When tetragonal YFeSi (yttrium iron silicide) (space group #129) is calculated with r²SCAN, the softest optical mode frequency at q = 0 (negative if unstable) is 139.7 cm^-1.
We ran HSE06 on orthorhombic Y-Ni-Ag compound Y2NiAg (space group #38) (+2.25% [001]/[100] shear strain) and found that its softest optical mode frequency at q = 0 (negative if unstable) is 86.92 cm^-1.
When rhombohedral Al2AsIn2Sb3 (space group #160) (at the lattice parameters of In2Al2PSb3) is calculated with r²SCAN, the softest optical mode frequency at q = 0 (negative if unstable) is 29.16 cm^-1.
When monoclinic Cu2MnOSe3Sn (space group #8) is calculated with PBEsol, the softest optical mode frequency at q = 0 (negative if unstable) is 45.37 cm^-1.
When orthorhombic bismuth oxysulfide (space group #58) (-0.5% uniaxial strain parallel to [001]) is calculated with HSE06, the softest optical mode frequency at q = 0 (negative if unstable) is 18.32 cm^-1.
When monoclinic BaPtAs2 (barium platinum arsenide) (space group #10) is calculated with HSE06, the softest optical mode frequency at q = 0 (negative if unstable) is 71.30 cm^-1.
When VPt (space group P4/mmm) (+2% uniaxial strain along [001], other dimensions held) is calculated with PBEsol+D3(BJ)-ATM, the softest optical mode frequency at q = 0 (negative if unstable) is 173.9 cm^-1.
When tetragonal Pt-Cu-Al compound Pt2CuAl (space group #139) is calculated with GAM, the softest optical mode frequency at q = 0 (negative if unstable) is 110.8 cm^-1.
We ran PET-OMAD-S+D3(BJ) (machine-learned potential) on trigonal S4Se6Sn4Ti (space group #156) and found that its softest optical mode frequency at q = 0 (negative if unstable) is 18.47 cm^-1.
We ran PET-OMAD-S (machine-learned potential) on hexagonal Zr-Zn compound Zr5Zn (space group #189) and found that its softest optical mode frequency at q = 0 (negative if unstable) is 82.76 cm^-1.
We ran PBEsol on wurtzite beryllia (space group #186) (-2.25% uniaxial strain parallel to [0001]) and found that its softest optical mode frequency at q = 0 (negative if unstable) is 330.0 cm^-1, its direction-averaged lattice contribution to the thermal conductivity at 300 K is 384.2 W/mK, its in-plane (⊥ c) lattice thermal conductivity at 300 K is 376.7 W/mK, its c-axis lattice thermal conductivity at 300 K is 399.3 W/mK and its average lattice thermal conductivity of the isotopically pure crystal at 300 K is 391.7 W/mK. In experiments on unstrained BeO (P63mc), the thermal conductivity is 272 W/(m K) (ceramic, 300 K, 2% porosity) and the thermal conductivity is 2.2 W/(cm K) (ceramic, 99.5% BeO). In experiments on unstrained BeO (bromellite, P63mc), the thermal conductivity is 370 W/(m K) (in the basal plane).
We ran PBEsol on monoclinic GaIn3P3Sb (space group #6) and found that its softest optical mode frequency at q = 0 (negative if unstable) is 31.31 cm^-1.